crystal	system	theory	remark	desorption energy of the etch product [eV]
(10-14) facet of NiCl<sub>2</sub>	reaction Ni(SMe2)2* + 2 Cl* → Ni vacancy + NiCl2(SMe2)2(g) at a top Ni atom (originally bonded to 5 Cl), surface unit cell of 1.44 nm²	HSE06-D3(BJ)//r2SCAN+rVV10	not checked against measurements; another spin state is close in energy	2.78
bare wurtzite ZnO(10-10)	reaction Zn(OiPr)2* + 2 H* (on O) → Zn vacancy holding 2 H + Zn(OiPr)2(g) at a top Zn atom (originally bonded to 3 O), 1.34 nm² cell	rev-vdW-DF2//r2SCAN+rVV10	not checked against measurements	3.28
(01-12) facet of InF<sub>3</sub>	reaction In(TMEDA)* + 3 F* → In vacancy + InF3(TMEDA)(g) (TMEDA = tetramethylethylenediamine) at a top In atom (originally bonded to 6 F), surface unit cell of 1.17 nm²	r2SCAN+rVV10	not checked against measurements	4.79
surface-fluorinated monoclinic ZrO<sub>2</sub>(-111) (F coverage: 18.0 atoms/nm²)	reaction Zr(acac)2* + 2 F* → Zr vacancy + ZrF2(acac)2(g) at a top Zr atom (originally bonded to already come out onto the surface, 6.4 Å from its site, and has 6 F), rebuilt surface structure, A<sub>cell</sub> = 1.33 nm²	ωB97M-V//r2SCAN+rVV10	not checked against measurements; crowded by its periodic images; includes a rearrangement of the surface; the surface has many rebuilt forms, and lower ones may exist; the surface is metastable, as it has a lower form	3.80